DFT results

## LaLuBiO2 in Imma
r²SCAN+rVV10 results
mean atomic volume: 21 Å^3/atom